Calculations on RbIrS$_{2}$ in R-3m with the RPA on a second structure type (on r2SCAN's orbitals) yield a RPA relative energy of the chalcopyrite phase of 281 meV/atom and an absolute value of ΔE$_{RPA}$ relative to the chalcopyrite-type structure of 281 meV/atom.

Calculations on KBiS2 in R-3m with the RPA on a second structure type (on r2SCAN's orbitals) yield a RPA relative energy of the chalcopyrite phase of 243 meV/atom and an absolute value of ΔE$_{RPA}$ relative to the chalcopyrite-type structure of 243 meV/atom.